According to HSE06+D3(BJ), SiGe<sub>3</sub>S<sub>8</sub> (I-42m, no. 121) has an electron effective mass of 0.33 m_e.

According to r2SCAN, Ag<sub>4</sub>In<sub>4</sub>Te<sub>3</sub>Se<sub>5</sub> (P1, no. 1) has an electron effective mass of 0.07 m_e.

At the r2SCAN+D4 level, Al<sub>2</sub>NP (Cm, no. 8) shows an electron effective mass of 0.41 m_e.

According to r2SCAN+rVV10, a sheet of Sn2S3Se (P-1) (2 layers) has an electron effective mass of 0.34 m_e.

According to r2SCAN, Mg<sub>2</sub>ZrTiO<sub>6</sub> (P2<sub>1</sub>/c, no. 14) (remark: doubtful) has an electron effective mass of 1.24 m_e.

At the r2SCAN+D3(BJ)-ATM level, MoReS4 (Pm) (remark: doubtful: the gap is so narrow that the bands may be inverted) shows an electron effective mass of 1.46 m_e.

At the r2SCAN level, Ba<sub>2</sub>PI (R-3m, no. 166) shows an electron effective mass of 0.47 m_e.

According to r2SCAN+SOC, AuAlS<sub>2</sub> (C2/c, no. 15) has an electron effective mass of 0.27 m_e.

According to r2SCAN+rVV10, Al<sub>5</sub>As<sub>4</sub>P (I-4, no. 82) (remark: doubtful) has an electron effective mass of 0.31 m_e.

According to PBEsol+D3(BJ), an atomically thin sheet of BiSbSeTe<sub>2</sub> (R3m, no. 160) (2 layers) has an electron effective mass of 0.09 m_e.

According to AM05, BeMg2TeSeS (Cm) has an electron effective mass of 0.25 m_e.

According to r2SCAN+rVV10, Pb4Cd2O4BrCl3 (P1) has an electron effective mass of 0.47 m_e.

At the LDA (VWN) level, an atomically thin sheet of Ga<sub>2</sub>TeSe (Pnma, no. 62) (2 layers) shows an electron effective mass of 0.14 m_e.

According to TASK, KAg<sub>2</sub>VO<sub>4</sub> (I-42m, no. 121) has an electron effective mass of 1.20 m_e.

At the PBEsol level, Ra<sub>2</sub>GeO<sub>4</sub> (I4/mmm, no. 139) shows an electron effective mass of 0.31 m_e.

At the rev-vdW-DF2 level, ZrSnPtSeS5 (Cm) shows an electron effective mass of 0.81 m_e.